{"formula": "monoclinic SrSF₆", "sg": "C2, #5", "xc": "DFT (PBEsol)", "remark": "without LO-TO splitting", "highest optical phonon frequency at Γ [cm^-1]": 749}
{"formula": "tetragonal Au₂Ca₂SeTeF₂", "sg": "P4mm, #99", "xc": "DFT (PBEsol)", "remark": "without LO-TO splitting", "highest optical phonon frequency at Γ [cm^-1]": 290}
{"formula": "trigonal GeS₂", "sg": "P3₁21, #152", "case": "(0001) plane strained biaxially by -0.75%", "xc": "CHGNet 0.3.0 (machine-learned potential)", "remark": "without LO-TO splitting", "highest optical phonon frequency at Γ [cm^-1]": 325}
{"formula": "rhombohedral Ga₂BiLaO₆", "sg": "R3, #146", "xc": "DFT (r2SCAN)", "remark": "without LO-TO splitting", "highest optical phonon frequency at Γ [cm^-1]": 707}
{"formula": "orthorhombic SiSSe", "sg": "Ima2, #46", "case": "(010) plane strained biaxially by -1%", "xc": "PET-OMAD-S+D3(BJ) (machine-learned potential)", "remark": "doubtful: it relaxed to a cell whose proportions differ from the given one's by over 8%; without LO-TO splitting", "highest optical phonon frequency at Γ [cm^-1]": 579}
{"formula": "tetragonal AuPd₂Zr", "sg": "I4/mmm, #139", "xc": "PET-OMat-S (machine-learned potential)", "remark": "without LO-TO splitting", "highest optical phonon frequency at Γ [cm^-1]": 170}
{"formula": "In2PBi", "sg": "I-42d", "xc": "DFT (r2SCAN)", "remark": "without LO-TO splitting", "highest optical phonon frequency at Γ [cm^-1]": 300}
{"formula": "monoclinic Pb₃Ge₂HgTe₆", "sg": "C2/m, #12", "xc": "DFT (r2SCAN)", "remark": "without LO-TO splitting", "highest optical phonon frequency at Γ [cm^-1]": 122}
{"formula": "rhombohedral CuAuBa₂", "sg": "R3m, #160", "case": "under uniaxial strain of +2.4% in the [1-100] direction, other dimensions fixed", "xc": "PET-OMAD-S (machine-learned potential)", "remark": "without LO-TO splitting", "highest optical phonon frequency at Γ [cm^-1]": 137}
{"formula": "hexagonal Sn₂CuNi₃", "sg": "P6/mmm, #191", "xc": "SevenNet-l3i5 (machine-learned potential)", "remark": "without LO-TO splitting", "highest optical phonon frequency at Γ [cm^-1]": 278}
{"formula": "orthorhombic Mo₂NbC", "sg": "Cmcm, #63", "xc": "PET-MAD-S 1.6 (machine-learned potential)", "remark": "without LO-TO splitting", "highest optical phonon frequency at Γ [cm^-1]": 496}
{"formula": "tetragonal MoWPbSrO₈", "sg": "I-4, #82", "xc": "BEEF-vdW", "remark": "without LO-TO splitting", "highest optical phonon frequency at Γ [cm^-1]": 889}
{"formula": "monoclinic AlInSe₃", "sg": "C2/m, #12", "xc": "r2SCAN+D3(BJ)", "remark": "without LO-TO splitting", "highest optical phonon frequency at Γ [cm^-1]": 390}
{"formula": "monoclinic MoW₄Nb", "sg": "C2/m, #12", "xc": "HISS", "remark": "without LO-TO splitting", "highest optical phonon frequency at Γ [cm^-1]": 291}
{"formula": "trigonal SnInSb", "sg": "P3m1, #156", "case": "under uniaxial strain of +1.5% in the [0001] direction, other dimensions fixed", "xc": "SevenNet-0 (machine-learned potential)", "remark": "without LO-TO splitting", "highest optical phonon frequency at Γ [cm^-1]": 102}
{"formula": "Zn2Hg2SeTe3", "sg": "P3m1", "case": "-1.6% biaxial strain in the (10-10) plane", "xc": "PET-MAD-S 1.6 (machine-learned potential)", "remark": "without LO-TO splitting", "highest optical phonon frequency at Γ [cm^-1]": 195}